Calculated properties

Crystal  Space group  System  Method  DOS within ~0.2 eV of E_F [states/eV per atom]
MgNb2Ir2  P4/mbm  (100) surface, 11.5 Å film  GGA-PBEsol  0.980